Simulation summary

Q: What does HSE give for a ruthenium atom occupying an aluminum lattice site in sapphire (aluminum(III) oxide) (charge +1, spin 1, about C1 symmetry, nucleus: Al with 6 O at 1.83 to 2.00 Å, 2.85 Å from the atom with the most spin)?
A: The quadrupole coupling constant CQ(²⁷Al) is -2.40 MHz, the asymmetry parameter of the electric-field-gradient (EFG) tensor is 0.26, the integrated spin magnetization in the atom's Voronoi volume is 0.001 electrons and the integrated s spin density inside the atomic PAW sphere is 0.001 electrons.

Q: What does r2SCAN on HSE06 geometries give for Sc on Al's site next to a vacancy of N in wurtzite AlN (space group P63mc) (charge -1, spin 1, about Cs symmetry, nucleus: Al with 4 N at 1.89 to 1.90 Å, 4.84 Å from the atom with the most spin)?
A: The quadrupole coupling constant CQ(²⁷Al) is 1.78 MHz and the integrated spin magnetization in the atom's Voronoi volume is 0.009 electrons.